BaSrZrSnO6 [P4/nmm, no. 129] by r2SCAN+rVV10 => bulk modulus 168 GPa
Mg3TiIn8Sn4As16 [I-4m2, no. 119] by r2SCAN+rVV10 => density 5.08 g/cm³, energy above competing phases 53 meV/atom, cohesive energy 3.30 eV/atom
Rh18Zn10AlB8 [P4/mbm] by DFT (r2SCAN) => energy of formation -0.5 eV per atom
CsCl-type ScCo, spin-unpolarized by DFT (r2SCAN) => energy of formation -0.2 eV per atom